Computed values

According to ωB97M-V/SMD//B3LYP-D4 with no outer waters, aqueous [As(H3SiO4)2(OH)] (trigonal pyramidal, singlet, ligand bound by 2 O, protonated at O ×6; ligand, in any protonation state: silicate) has a lowest Wiberg bond order from As to the ligand's O of 0.72, a highest Wiberg bond order from As to the ligand's O of 0.78 and a Wiberg bond order from As to hydroxide of 0.79.